According to r²SCAN, an O atom (bonded to 1 In and 2 Ga; 3.61 Å from the defect) at an O vacancy holding one H (charge -1; as H on metal; the missing O was bonded to 3 Ga; nearest metals Ga at 1.9 Å, Ga at 2.4 Å, Ga at 2.5 Å, Ga at 2.7 Å and Zn at 3.4 Å) in amorphous InGaZnO4 (cooled at 3 K/ps) (remark: such values missed their lab check; a learned potential made the glass; it may ionize in a larger cell; metals trap two of the electrons, and in HSE06 such forms are almost never as stable as charge +1) has a quadrupole coupling C_Q of ¹⁷O of 6.15 MHz and a field-gradient asymmetry η of 0.28.
At the LAK on r2SCAN geometries level, an O atom (bonded to 1 In and 2 Ga; 3.42 Å from the defect) at interstitial H (charge +1; as a hydroxyl; nearest metals Ga at 2.4 Å, In at 2.6 Å, In at 2.9 Å, Zn at 3.0 Å and Ga at 3.1 Å) in a-InGaZnO (In:Ga:Zn = 2:3:1) (remark: such values missed their lab check; a learned potential made the glass; includes a lasting rearrangement of the glass) shows a quadrupole coupling C_Q of ¹⁷O of 6.10 MHz.